Calculated properties

formula & case & functional & remark & ΔE_rxn with the product adsorbed in its lowest-energy form found [eV] \\
\hline
Ru(0001) with 4.0 F per nm² on its terrace & etch step *RuOF2 + *F → RuOF3(g) (the Ru is an adatom, and takes F from the terrace), 1.01 nm² cell & r2SCAN+rVV10 & not checked against measurements & 0.12 \\